First-principles data

MgTa2Pt9 (space group P4/mmm) was studied in r²SCAN, where its nearest-neighbour bond length d(Ta–Pt) equals 2.69 Å, its smallest platinum–platinum separation d_min equals 2.78 Å and its nearest-neighbour bond length d(Mg–Pt) equals 2.80 Å.
SrMg5Si3 (space group Cmcm) was studied in r²SCAN, where its nearest-neighbour bond length d(Mg–Si) equals 2.65 Å and its nearest-neighbour bond length d(Sr–Si) equals 3.34 Å.
FeAl (space group Cmmm) was studied in r²SCAN, where its smallest iron–iron separation d_min equals 2.52 Å and its nearest-neighbour bond length d(Fe–Al) equals 2.55 Å.
LaPd2Al10 (space group Fmmm) was studied in r²SCAN, where its nearest-neighbour bond length d(Pd–Al) equals 2.61 Å, its smallest aluminum–aluminum separation d_min equals 2.67 Å and its nearest-neighbour bond length d(La–Al) equals 3.20 Å.
Within r²SCAN, NiMnN2 (space group I-42d) is found to have a nearest-neighbour bond length d(Mn–N) of 1.84 Å and a nearest-neighbour bond length d(Ni–N) of 1.92 Å.
Within r²SCAN, ScZrPd14 (space group P4/mmm) is found to have a smallest palladium–palladium separation d_min of 2.79 Å, a nearest-neighbour bond length d(Sc–Pd) of 2.79 Å and a nearest-neighbour bond length d(Zr–Pd) of 2.79 Å.
Within r2SCAN+rVV10, PbCdIn2I6 (space group R3) is found to have a nearest-neighbour bond length d(Cd–I) of 2.95 Å, a nearest-neighbour bond length d(Pb–I) of 3.16 Å and a nearest-neighbour bond length d(In–I) of 3.46 Å.
Within r²SCAN, Sr5Pa5O18 (space group P-1) is found to have a nearest-neighbour bond length d(Pa–O) of 2.04 Å and a nearest-neighbour bond length d(Sr–O) of 2.44 Å.
CsScH2As2O8 (space group P21/c) was studied in r²SCAN, where its nearest-neighbour bond length d(H–O) equals 0.98 Å, its nearest-neighbour bond length d(As–O) equals 1.66 Å, its nearest-neighbour bond length d(Sc–O) equals 2.07 Å and its nearest-neighbour bond length d(Cs–O) equals 3.05 Å.
Within r²SCAN, SrGaSi (space group Pmmm) is found to have a smallest silicon–silicon separation d_min of 2.35 Å, a nearest-neighbour bond length d(Ga–Si) of 2.42 Å and a nearest-neighbour bond length d(Sr–Ga) of 3.37 Å.
Within r²SCAN, V4Mn3Rh (space group P4/mmm) is found to have a nearest-neighbour bond length d(V–Mn) of 2.59 Å and a nearest-neighbour bond length d(V–Rh) of 2.61 Å.
Within r2SCAN+rVV10, Rb2SrCd2Te4 (space group C2/m) is found to have a nearest-neighbour bond length d(Cd–Te) of 2.76 Å, a nearest-neighbour bond length d(Sr–Te) of 3.28 Å and a nearest-neighbour bond length d(Rb–Te) of 3.74 Å.
CsTcF5 (space group Pmc21) was studied in r²SCAN, where its nearest-neighbour bond length d(Tc–F) equals 1.88 Å and its nearest-neighbour bond length d(Cs–F) equals 2.99 Å.
MgNi4Si6 (space group I-42m) was studied in r²SCAN, where its nearest-neighbour bond length d(Ni–Si) equals 2.24 Å and its nearest-neighbour bond length d(Mg–Ni) equals 2.67 Å.
Hf5In2C3 (space group R-3m) was studied in r²SCAN, where its nearest-neighbour bond length d(Hf–C) equals 2.23 Å and its nearest-neighbour bond length d(Hf–In) equals 3.13 Å.
La3ZnO (space group Cmcm) was studied in r2SCAN+rVV10, where its nearest-neighbour bond length d(La–O) equals 2.57 Å and its nearest-neighbour bond length d(La–Zn) equals 3.16 Å.